Simulation summary

When CaCo3O(PO4)3 (space group P2_1/m, no. 11) is calculated with r2SCAN+U, the density of states effective mass for electrons is 11 m_e, the effective conduction band density of states (300 K) is 8.6e+20 per cm³, the energy separation to the next conduction band of the same spin is 0.06 eV, the effective mass (holes) is 2.5 m_e, the hole density-of-states effective mass is 7.7 m_e and the hole effective density of states (Nv) at 300 K is 5.4e+20 per cm³.
When C20H17NO2 (space group P1, no. 1) is calculated with r2SCAN+rVV10, the density of states effective mass for electrons is 5.7 m_e, the effective conduction band density of states (300 K) is 3.4e+20 per cm³, the gap to the next-higher conduction band is 0.04 eV, the effective mass (holes) is 7.6 m_e, the hole density-of-states effective mass is 6.4 m_e and the hole effective density of states (Nv) at 300 K is 4e+20 per cm³.
We ran r2SCAN+rVV10 on Rb2LiIrCl6 (space group P-3m1, no. 164) and found that its density of states effective mass for electrons is 3.9 m_e, its effective conduction band density of states (300 K) is 1.9e+20 per cm³, its gap to the next-higher conduction band is 0.36 eV, its effective mass (holes) is 3.1 m_e, its hole density-of-states effective mass is 6.0 m_e and its hole effective density of states (Nv) at 300 K is 3.7e+20 per cm³.
When NaFeCl3 (space group P2_1/m, no. 11) is calculated with r2SCAN+U+rVV10, the density of states effective mass for electrons is 13 m_e, the effective conduction band density of states (300 K) is 1.1e+21 per cm³, the energy separation to the next conduction band of the same spin is 0.00 eV, the effective mass (holes) is 25 m_e, the hole density-of-states effective mass is 21 m_e and the hole effective density of states (Nv) at 300 K is 2.5e+21 per cm³.